Calculated properties

## NiCu$_7$ intermetallic (space group No. 139)
LAK results
calculated energy band gap: 0.0 eV

## MgMnCo$_2$ intermetallic (space group No. 166), in the MgMnRh$_2$ lattice
PET-OMat-S (machine-learned potential) results
bulk modulus B$_0$: 53 GPa

## ruthenium antimonide Ru$_2$Sb$_3$ (space group No. 167), in the Fe$_2$Sb$_3$ lattice
HSE12 results
calculated energy band gap: 0.0 eV

## neptunium bromide NpBr$_4$ (space group No. 141), under biaxial strain of +2.25% in the (100) plane
OFR2 results
net magnetization: 0.6 μ_B/atom